Simulation summary

Compound & Symmetry & Case & Method & Result \\
\hline
(1 0 0) ordered Mg0.8Zn0.2O surface & C2/m & 17.2 Å thick film & HSE06@PBE & calculated band-gap energy 1.79 eV \\
Ga6AlIn5As3Sb9 & Cm & - & PET-OMat-S (machine-learned potential) & bulk modulus B 43 GPa \\
(11-20) GaInAsBi surface & P3m1 & 4.3 Å thick film & HSE03 & E_vac − E_CBM 3.35 eV \\
CdZn3Se3Te & Pmm2 & - & r2SCAN & calculated band-gap energy 1.20 eV \\